DFT results

With HSE06, we obtain for a (001) slab of Sr₃InP₃ (space group Pnma, No. 62) (top layer Sr, then Sr and P, from the bulk band edges) an ionization potential (IP) of 2.56 eV.
Calculations on a (100) slab of β-K2SO4-type caesium tetrachlorozincate (top layer Cs, then 2 Cl, Cl, Zn and Cs, from the bulk band edges) with r2SCAN+rVV10 yield an ionization potential (IP) of 7.07 eV.
Calculations on a (11-1) slab of M-type lutetium orthotantalate (top layer O, then Lu, from the bulk band edges) with r2SCAN yield an ionization potential (IP) of 5.87 eV.
Calculations on a (001) slab of Ba₄B₂ON₄ (space group Cmce, No. 64) (top layer Ba, then 2 N, from the bulk band edges) with r2SCAN yield an ionization potential (IP) of 3.48 eV.
With r2SCAN, we obtain for a (0001) slab of ScAlCO (space group R-3m, No. 166) (top layer half a layer of Sc, then O, from the bulk band edges) an ionization potential (IP) of 2.53 eV.
With r2SCAN+U+rVV10, we obtain for the (110) surface of KMo2O2Cl7 (space group C2/c) (ending in O (out of OCl) over Cl (out of OCl) and Mo, from the bulk band edges) an ionization potential (IP) of 7.47 eV.
Calculations on a (100) slab of Sr₂In₂O₅ (space group C2/m, No. 12) (top layer O, then SrO, from the bulk band edges) with r2SCAN yield an ionization potential (IP) of 4.29 eV.
With HSE06, we obtain for a (100) slab of C₄H₅CdN₂O₄P (space group P2₁/c, No. 14) (top layer H (out of CHN), then CN (out of CHN) and C₂H₂, from the bulk band edges) an ionization potential (IP) of 6.71 eV.
Calculations on a (110) slab of Cu₂MgSiTe₃S (space group Cm, No. 8) (top layer half a layer of Mg, then Te, from the bulk band edges) with r2SCAN+rVV10 yield an ionization potential (IP) of 5.35 eV.
With HSE06, we obtain for a (110) slab of Ni₃Mo₂O₈(TeO₃) (space group C2/m, No. 12) (top layer O, then Ni, O (out of MoO₂), MoO (out of MoO₂), O and O, from the bulk band edges) an ionization potential (IP) of 7.33 eV.
With r2SCAN+rVV10, we obtain for the (010) surface of SrIn2Se4 (space group Fddd) (ending in half a plane of Sr over Se, In2Se2, Se, Sr and Se, from the bulk band edges) an ionization potential (IP) of 4.77 eV.
With HSE06, we obtain for the (010) surface of Rb2Zn3S4 (space group Ibam) (ending in Zn over 2 S, from the bulk band edges) an ionization potential (IP) of 5.88 eV.
Calculations on a (101) slab of Ga₄GeSb₂Te (space group I-42m, No. 121) (top layer half a layer of Te, then Ga, from the bulk band edges) with HSE06 yield an ionization potential (IP) of 5.02 eV.
With r2SCAN, we obtain for the (010) surface of RuPSe (space group P21/c) (ending in PSe over Ru, from the bulk band edges) an ionization potential (IP) of 5.03 eV.
Calculations on a (102) slab of MgZnO₂ (space group I-42d, No. 122) (top layer MgZnO₂, then MgZnO₂, from the bulk band edges) with r2SCAN yield an ionization potential (IP) of 6.04 eV.
With r2SCAN+rVV10, we obtain for a (116) slab of AgIn₂AsTe₂ (space group I-4m2, No. 119) (top layer AgIn₂AsTe₂, then AgIn₂AsTe₂, from the bulk band edges) an ionization potential (IP) of 5.02 eV.
With HSE06, we obtain for a (010) slab of germanium(IV) selenide (space group Fdd2, No. 43) (top layer Se, then Se and Ge, from the bulk band edges) an ionization potential (IP) of 6.39 eV.
With r2SCAN, we obtain for a (210) slab of zinc-blende magnesium monosulfide (top layer half a layer of Mg, then S, from the bulk band edges) an ionization potential (IP) of 6.71 eV.
Calculations on a (001) slab of Ca₃AlP₃ (space group Pnma, No. 62) (top layer half a layer of Ca, then Ca, from the bulk band edges) with HSE06 yield an ionization potential (IP) of 2.77 eV.
Calculations on a (101) slab of MgTiN₂ (space group I4₁/amd, No. 141) (top layer MgN, then TiN, from the bulk band edges) with HSE06 yield an ionization potential (IP) of 4.00 eV.
Calculations on the (110) surface of Pr3SbO7 (space group Cmcm) (ending in half a plane of O over O, from the bulk band edges) with HSE06 (remark: 4f levels left out) yield an ionization potential (IP) of 6.57 eV.
Calculations on a (001) slab of caesium tetrachlorogallate (space group Pnma, No. 62) (top layer Cl, then Cl and CsCl₂, from the bulk band edges) with HSE06 yield an ionization potential (IP) of 8.80 eV.
Calculations on a (10-1) slab of Bi₃SbS₆ (space group P2₁/m, No. 11) (top layer S, then Bi, from the bulk band edges) with HSE06 yield an ionization potential (IP) of 5.87 eV.
Calculations on a (011) slab of Zr₆O₁₁ (space group Pmm2, No. 25) (top layer O, then O, 2 Zr, O, O, O, O, 2 Zr, O, O, O and O, from the bulk band edges) with HSE06 yield an ionization potential (IP) of 3.17 eV.